Within PBEsol on HSE06 geometries, C on O's site next to C on O's site in monoclinic ZrO2 (space group P21/c) (charge +1, spin 1/2, on the O site with 3 Zr at a mean 2.09 Å and the O site with 3 Zr at a mean 2.09 Å, about C1 symmetry, nucleus: Zr with 6 O at 2.06 to 2.22 Å and 1 C at 2.38 Å, 2.38 Å from the atom with the most spin) (remark: hardly checked against measurements for such a metal; the orbital term is left out, and may be large; the isotropic part lacks core polarization) is found to have an anisotropic component (A∥ − A_iso)/2 of the ⁹¹Zr hyperfine tensor of -2.75 MHz.
The (Ga_Hf + Ga_Hf) complex in ordered Hf0.5Zr0.5O2 (space group Pc, monoclinic) (polar orthorhombic phase, Hf and Zr in alternate (001) planes, charge -1, spin 1/2, about C1 symmetry, nucleus: Zr with 7 O at 2.03 to 2.29 Å, 2.19 Å from the atom with the most spin) was studied in DD-PBE0 on HSE06 geometries (remark: this charge is never the stable one; the isotropic part lacks core polarization), where its anisotropic component (A∥ − A_iso)/2 of the ⁹¹Zr hyperfine tensor equals -0.46 MHz.